Computed values

B1 FNa | HSE06 | zone-centre transverse optical phonon frequency: 238 cm-1 [observed: zone-centre TO phonon 239 cm⁻¹ (table mostly at 300 K)]
trippkeite As$_2$CuO$_4$ | revPBE (remark: it relaxed far from the starting structure; the highest polar mode's) | zone-centre transverse optical phonon frequency: 716 cm-1
2H-S$_2$Sn (P$\bar{3}$m1, no. 164) | r²SCAN+rVV10 (remark: the highest polar mode's) | zone-centre transverse optical phonon frequency: 344 cm-1
KNb3O8 (Cmcm) | LDA (remark: the highest polar mode's) | zone-centre transverse optical phonon frequency: 991 cm-1
t-Na$_3$S$_4$Sb | LDA (remark: the highest polar mode's) | zone-centre transverse optical phonon frequency: 384 cm-1
cubic BaF$_2$ (Fm$\bar{3}$m, no. 225) | r²SCANh | zone-centre transverse optical phonon frequency: 187 cm-1 [observed: zone-centre TO phonon 184 cm⁻¹ (fluorite, 298 K)]
rock salt SeSr | rev-vdW-DF2 | zone-centre transverse optical phonon frequency: 137 cm-1 [observed: zone-centre TO phonon 141 cm⁻¹]
pyrope (Al$_2$Mg$_3$O$_{12}$Si$_3$) | LDA (remark: the highest polar mode's) | zone-centre transverse optical phonon frequency: 976 cm-1